PW6B95-D3(BJ)//ωB97X-D3(BJ) predicts that an intermediate of the gas-phase ligand exchange Cu(acac)2 + AlH3 → CuH(acac) + AlH2(acac) (doublet, with both the old and the new bonds; acac: acetylacetonate) (remark: not checked against measurements) has an enthalpy relative to the separated reactants at 298 K of -128.1 kJ mol⁻¹.
transition-state theory on r2SCAN+rVV10 gives the reaction Mo(CO)6 → Mo(CO)5* + CO at a full inhibitor layer of butyltrihydroxysilane (bound by Si(nBu)(OH)3 + H* → SiC4H11O2* + H2O; 2.8 per nm²) on amorphous SiO<sub>2</sub> surface with an OH density of 4.1 nm⁻² (A = 1.45 nm², P = 10 Pa) (remark: not checked against measurements; from a constrained structure, not a true saddle; one patch of a glass that a learned potential made; the slab has a lower form; with estimated vibrations) a log10 of net reaction events per site per second at 150 °C, disregarding competing reactions of -16.1, a log10 of net reaction events per site per second at 250 °C, disregarding competing reactions of -12.8 and a log10 of net reaction events per site per second at 350 °C, disregarding competing reactions of -10.6.